Calculations on NbCoAg (P6₃/mmc) with rVV10 yield a magnetic moment of 0.3 μB per atom.
With SCAN, we obtain for FeCoSi₂ (P4/mmm) a magnetic moment of 0.3 μB per atom.
With DFT (LDA), we obtain for RbFe2As2 (I4/mmm) (remark: doubtful: it relaxed to a cell whose proportions differ from the given one's by over 8%) a magnetic moment of 0.3 μB per atom.
Calculations on MnGa₄ (Im3̄m) (ε_biax = +2% in the (001) plane) with hybrid DFT (HSE06) yield a magnetic moment of 0.0 μB per atom.